Simulation summary

[DFT (r2SCAN)] Y2MoO6 [C2/c], neutral Mo vacancy, Mo-rich: unrelaxed formation energy = 17.62 eV
[DFT (r2SCAN)] Sr2AuN [Cmcm], neutral Sr vacancy (V_Sr), Wyckoff position 4c at (0, 0.29, 0.25), Sr-rich limit: unrelaxed formation energy = 4.92 eV
[r2SCAN+rVV10] InGeS3 [P-31m], neutral In vacancy (V_In), In-rich regime: unrelaxed formation energy = 5.61 eV
[DFT (r2SCAN)] Ba2Bi2O7 [Imma], neutral Bi vacancy (V_Bi), Wyckoff position 4b (0, 0, 0.5), in the Bi-rich limit: unrelaxed formation energy = 11.93 eV